## diamond cubic Si (Fd-3m), interstitial Zn, net spin 1 μB at charge +1 and 0 μB at charge 0
HSE06 results
E(0/+) - E_VBM: 0.72 eV
E_CBM - E(0/+): 0.42 eV

## 4H-SiC, rhodium dopant on a silicon site, at the h site of Si, total magnetic moment 0 μ_B for q = +1 and 1 μ_B for q = 0
HISS results
remark: this method missed its lab check
E(0/+) - E_VBM: 1.76 eV
E_CBM - E(0/+): 1.92 eV

## monoclinic HfO2 (P21/c), nitrogen dopant on an oxygen site complexed with a titanium dopant on a hafnium site, minimum-energy configuration at every charge state
DD-r²SCAN results
remark: its two charges lie on unlike sites or axes; not checked against measurements
E(-/2+) - E_VBM: 2.33 eV
pressure derivative of the (+2/-1) level position above the valence-band maximum: 3 meV/GPa
∂(E_CBM − ε(+2/-1))/∂P: 5 meV/GPa

## alpha-Al2O3, ruthenium interstitial defect, μ_tot(q = +2) = 0 μB, μ_tot(q = +1) = 1 μB
HISS results
remark: this method missed its lab check
E(+/2+) - E_VBM: 6.07 eV
E_CBM - E(+/2+): 3.37 eV

## c-BN, nitrogen-on-boron antisite defect, minimum-energy configuration at every charge state
r2SCAN results
remark: not checked against measurements
E(+/2+) - E_VBM: 0.85 eV
pressure derivative of the (+2/+1) level position above the valence-band maximum: 8 meV/GPa
∂(E_CBM − ε(+2/+1))/∂P: -5 meV/GPa

## β-Si3N4, aluminum dopant on a silicon site
HSE06 results
remark: the host's gap may be too narrow; not checked against measurements
E(-/0) - E_VBM: 0.61 eV
E_CBM - E(-/0): 5.16 eV